First-principles data

Eu2Cu3AuGe4 (C222) | r²SCAN (remark: doubtful: it includes the strain energy of another functional's geometry) | mixing energy relative to EuCu2Ge2 and EuAu2Ge2 in the I4/mmm structure 0.487 meV atom⁻¹